Computed values

Within DFT-r2SCAN, the (001) facet of Au8Zn2Sb (gold zinc antimonide) (C2/m) is found to have a surface energy per unit area of 0.66 J/m^2.

Within DFT-HSE06, chalcopyrite AgAlSe2 is found to have a formation energy E_f of the most favorable swap defect between two different elements of 1.85 eV.

Within the study of adsorption in HSE06+D4 (starting from r2SCAN's structures), the (100) facet of HgS2 (mercury sulfide) (Pbca) is found to have a CO adsorption energy (HSE06+D4) of -0.17 eV.

A neutral Vac(Al) center in ZnAl2GeN4 (Pmn2_1) was studied in DFT-r2SCAN, where its total magnetic moment change ΔM upon vacancy formation equals 3 μB.

Within DFT-PBEsol, PtSnSb (P2/m) is found to have a ΔH_f of -0.45 eV atom⁻¹.

Within DFT-r2SCAN, La5B4N9 (Pbcm) is found to have a net magnetization of 0.00 μB per atom.

Within DFT-HSE06, Mg2Sn3O8 (magnesium tin oxide) (P6_3mc) is found to have a net magnetization of 0.00 μB per atom.

Within DFT-HSE06, C4H4N8 (P2_1/c) is found to have a calculated lowest direct bandgap of 4.26 eV.